Computed values

Compound & System & Theory & Remark & Result \\
\hline
reaction Rh(hfac)(CO)2* → Rh(CO)2* + hfac* on Rh(211) precovered with 1.1 hfac per nm² & 1.78 nm² cell, hfac: hexafluoroacetylacetonate & harmonic transition-state theory on optB88-vdW//rev-vdW-DF2 & the same calculation in rev-vdW-DF2 missed its lab check on clean surfaces' barriers; DFT didn't follow the whole path; may be too fast, as any rise to the separated fragments isn't counted & log10 of the forward rate constant in s⁻¹ at 200 °C -1.3; log10 of the forward rate constant in s⁻¹ at 300 °C 1.3; log10 of the forward rate constant in s⁻¹ at 400 °C 3.2; log10 of the unblocked reaction probability per gas-surface encounter at 300 °C (no blocking by the layer) 0.0 \\
*CH$_{3}$CH(CH$_{3}$)OH → *CH$_{3}$C(CH$_{3}$)OH + *H on Ru(0001) predosed with chlorine to 5.9 atoms nm⁻² & surface cell area 1.02 nm² & harmonic transition-state theory on optB88-vdW//rev-vdW-DF2 & the same calculation in rev-vdW-DF2 missed its lab check on clean surfaces' barriers; the barrier may be too high, as the path starts above the reactants' lowest state; the barrier may be too low, as DFT didn't follow the whole path; may be too fast, as any rise to the separated fragments isn't counted & log10 of the forward rate constant in s⁻¹ at 200 °C -0.3; log10 of the forward rate constant in s⁻¹ at 300 °C 2.2; log10 of the forward rate constant in s⁻¹ at 400 °C 3.9; log10 of the unblocked reaction probability per gas-surface encounter at 300 °C (no blocking by the layer) -5.2 \\
reaction Al(CH$_{3}$)$_{3}$* → Al(CH$_{3}$)$_{2}$* + CH$_{3}$* on Al/Ni-terminated NiAl(110) precovered with 3.2 PF$_{3}$ per nm² & surface cell area 0.94 nm² & harmonic transition-state theory on r²SCAN+rVV10//rev-vdW-DF2 & the same calculation in rev-vdW-DF2 missed its lab check on clean surfaces' barriers; it may split as it lands & log10 of the forward rate constant in s⁻¹ at 200 °C 12.3; log10 of the forward rate constant in s⁻¹ at 300 °C 12.3; log10 of the forward rate constant in s⁻¹ at 400 °C 12.4 \\
reaction Ni(acac)* + H* → Ni* + Hacac* on Ni/Si-terminated NiSi(010) (axes b < a < c) & Hacac: acetylacetone (enol), acac: acetylacetonate & harmonic transition-state theory on RPBE//rev-vdW-DF2 & the saddle is only one stage's, and another may be higher; DFT didn't follow the whole path & log10 of the forward rate constant in s⁻¹ at 200 °C, per site at unit coverages 5.3; log10 of the forward rate constant in s⁻¹ at 300 °C, per site at unit coverages 7.0; log10 of the forward rate constant in s⁻¹ at 400 °C, per site at unit coverages 8.2; log10 of the site-normalized backward rate constant in s⁻¹ at unit coverages, 300 °C 5.0 \\
CH$_{2}$CCHC* → CH$_{2}$C* + CHC* on Ir(111) precovered with 3.9 N atoms/nm² & surface cell area 1.03 nm² & harmonic transition-state theory on optB88-vdW//rev-vdW-DF2 & the same calculation in rev-vdW-DF2 missed its lab check on clean surfaces' barriers & log10 of the forward rate constant in s⁻¹ at 200 °C -1.1; log10 of the forward rate constant in s⁻¹ at 300 °C 1.5; log10 of the forward rate constant in s⁻¹ at 400 °C 3.4; log10 of the site-normalized backward rate constant in s⁻¹ at unit coverages, 300 °C 4.2 \\
reaction NO* → N* + O* on Al/Cu-terminated θ-CuAl2(101) & - & harmonic transition-state theory on RPBE//rev-vdW-DF2 & - & log10 of the forward rate constant in s⁻¹ at 200 °C 12.5; log10 of the forward rate constant in s⁻¹ at 300 °C 12.6; log10 of the forward rate constant in s⁻¹ at 400 °C 12.7 \\
formation of RuCl2(CO)2* and CO* from RuCl2(CO)3* on the Al-terminated (100) face of RuAl precoated with aluminum at 14.9 at./nm² & periodic surface cell of 1.07 square nanometres & harmonic transition-state theory on rev-vdW-DF2 & this method missed its lab check on clean surfaces' barriers; it may split as it lands; the layer is metastable; only an estimate, as no saddle converged; may be too fast, as any rise to the separated fragments isn't counted; further bonds break past the saddle & log10 of the forward rate constant in s⁻¹ at 200 °C 3.9; log10 of the forward rate constant in s⁻¹ at 300 °C 5.5; log10 of the forward rate constant in s⁻¹ at 400 °C 6.6 \\
Al(N(CH3)2)2(EtCp)(a) → Al(N(CH3)2)(EtCp)(a) + N(CH3)2(a) on aluminum/Co-terminated CoAl(110) & - & harmonic transition-state theory on optB88-vdW//rev-vdW-DF2 & the same calculation in rev-vdW-DF2 missed its lab check on barriers; an adsorbate's ring lies on the surface, and has nearly left its metal & log10 of the forward rate constant in s⁻¹ at 200 °C 2.0; log10 of the forward rate constant in s⁻¹ at 300 °C 3.8; log10 of the forward rate constant in s⁻¹ at 400 °C 5.1; log10 of the site-normalized backward rate constant in s⁻¹ at unit coverages, 300 °C 3.3 \\
reaction Hf(NH2)Cp2Cl* → Hf(HCl)Cp2(NH)* on Hf/N-terminated HfN(100) & - & harmonic transition-state theory on rev-vdW-DF2 & this method missed its lab check on barriers; the barrier may be far too high, as the path may not begin at the reactant's lowest pose; the path's real top is probably higher; probably too high; only an estimate, as no saddle converged; a reactant or product has no intact minimum & log10 of the forward rate constant in s⁻¹ at 200 °C -26.7; log10 of the forward rate constant in s⁻¹ at 300 °C -19.3; log10 of the forward rate constant in s⁻¹ at 400 °C -14.1 \\
reaction ZrCp2Cl2* → ZrCp2Cl* + Cl* on Al-terminated D023-ZrAl3(110) & - & harmonic transition-state theory on RPBE//rev-vdW-DF2 & the barrier may be too low, as DFT didn't follow the whole path & log10 of the forward rate constant in s⁻¹ at 200 °C 2.8; log10 of the forward rate constant in s⁻¹ at 300 °C 4.4; log10 of the forward rate constant in s⁻¹ at 400 °C 5.5; log10 of the site-normalized backward rate constant in s⁻¹ at unit coverages, 300 °C 1.8; log10 of the reactive uptake coefficient per gas-surface collision at T = 300 °C -13.3 \\
dissociation of adsorbed MoOF$_{4}$ into adsorbed MoF$_{4}$ and O on NH-precovered Mo(110) (10.7 NH per nm²) & surface cell area 1.12 nm² & harmonic transition-state theory on RPBE//rev-vdW-DF2 & the barrier may be too high, as the path starts above the reactants' lowest state; the layer rearranges into a higher form than its reference, and a lower one may exist; no saddle, and the path may rise further; may be too fast, as any rise to the separated fragments isn't counted & log10 of the forward rate constant in s⁻¹ at 200 °C 2.8; log10 of the forward rate constant in s⁻¹ at 300 °C 4.5; log10 of the forward rate constant in s⁻¹ at 400 °C 5.8; log10 of the unblocked reaction probability per gas-surface encounter at 300 °C (no blocking by the layer) -7.6 \\
CH$_{3}$N(CH$_{3}$)CHC(CH$_{3}$)O(ads) → N(CH$_{3}$)$_{2}$(ads) + CH$_{3}$C(CH)O(ads) on η2-phase CuAl(001), Al/Cu-terminated, Miller indices referred to axes b < c < a & - & harmonic transition-state theory on r²SCAN+rVV10//rev-vdW-DF2 & the same calculation in rev-vdW-DF2 missed its lab check on barriers & log10 of the forward rate constant in s⁻¹ at 200 °C 6.6; log10 of the forward rate constant in s⁻¹ at 300 °C 7.8; log10 of the forward rate constant in s⁻¹ at 400 °C 8.7; log10 of the site-normalized backward rate constant in s⁻¹ at unit coverages, 300 °C 1.4 \\
reaction Ti(CH3CH(CH3)O)4* → Ti(CH3CH(CH3)O)3* + CH3CH(CH3)O* on Si-terminated C54-TiSi2(111) precovered with 7.7 CH3 per nm² & surface cell area 1.82 nm² & harmonic transition-state theory on optB88-vdW//rev-vdW-DF2 & the same calculation in rev-vdW-DF2 missed its lab check on clean surfaces' barriers; the surface itself rearranges; an adsorbed state may be short-lived; the layer rearranges into a higher form than its reference, and a lower one may exist; a lower path, on which other bonds change too, may exist; may be too fast, as any rise to the separated fragments isn't counted & log10 of the forward rate constant in s⁻¹ at 200 °C -20.6; log10 of the forward rate constant in s⁻¹ at 300 °C -15.4; log10 of the forward rate constant in s⁻¹ at 400 °C -11.7 \\
dissociation of adsorbed SiBr$_{2}$I$_{2}$ into adsorbed SiBr$_{2}$I and I on Mo/Si-terminated tetragonal MoSi$_{2}$(110) & - & harmonic transition-state theory on optB88-vdW//rev-vdW-DF2 & the same calculation in rev-vdW-DF2 missed its lab check on barriers; the barrier may be too low, as DFT didn't follow the whole path & log10 of the forward rate constant in s⁻¹ at 200 °C 9.4; log10 of the forward rate constant in s⁻¹ at 300 °C 9.9; log10 of the forward rate constant in s⁻¹ at 400 °C 10.3; log10 of the site-normalized backward rate constant in s⁻¹ at unit coverages, 300 °C 3.8; log10 of the reactive uptake coefficient per gas-surface collision at T = 300 °C 0.0 \\